DFT results

At the G₀W₀@r²SCAN level, Bi4InSe7 (space group P-3m1, trigonal) shows a G0W0 band narrowing at the Fermi level (r2SCAN starting point) of -7 %, a G0W0 occupied bandwidth (r2SCAN starting point) of 0.57 eV and a G0W0 quasiparticle weight at the Fermi level (r2SCAN starting point) of 0.722.
According to r²SCAN, a brownmillerite Ca2Al2O5(0 1 1) slab (remark: may be polar) has a surface energy γ of 1.70 J/m2.
At the r²SCAN0 level, CaAl4O7 (space group C2/c, monoclinic) shows an electronic part of the relative permittivity (εel) of 2.54, a lowest Γ-point optical vibrational wavenumber of 111 1/cm and a highest phonon frequency at Γ with the non-analytical term correction of 1035 1/cm.
According to Boltzmann equation in r²SCAN, MgBeS2 (space group I-42d) has a Wigner coherence term as a fraction of the total lattice thermal conductivity at 300 K (r2SCAN, Boltzmann transport) of 1.02 %, a ratio of κL in the most conductive direction to that in the least conductive at 300 K (Boltzmann transport, r²SCAN) of 1.19, a minimum over directions of the lattice thermal conductivity κl at 300 K from r2SCAN Boltzmann transport of 21.43 W m-1 K-1, an average phonon linewidth-to-frequency ratio at 300 K from the Boltzmann transport equation with r2SCAN of 0.59 % and an average lattice thermal conductivity at 300 K (r2SCAN) of 24.2 W m-1 K-1.
At the r²SCAN level, Sc3Ni4As4 (space group Immm, orthorhombic) shows a density of 6.81 g/cm³, an energy above the convex hull of competing phases of 16 meV/atom, an E_coh of 4.78 eV/atom and a total density of states (TDOS) at EF of 0.36 per eV per atom.
At the r²SCAN level, Mn5GeSi2 (space group Amm2, orthorhombic) shows a maximum on-site magnetic moment of 3.32 Bohr magnetons, a magnetization of 1.60 T, an unsigned degree of spin polarisation at EF of 7 % and an energy of the lowest non-ferromagnetic order relative to the ferromagnetic state of 32 meV per magnetic atom.
According to HSE06, CsLiCrO4 (space group F-43m, cubic) has a birefringence at 193 nm from the HSE06 band structure of 0.000 and a n(193 nm, HSE06) of 2.14.
According to r²SCAN, a Bi2Ga4O9(0 1 0) slab (space group Pbam, orthorhombic) has an ionisation energy of 5.93 eV.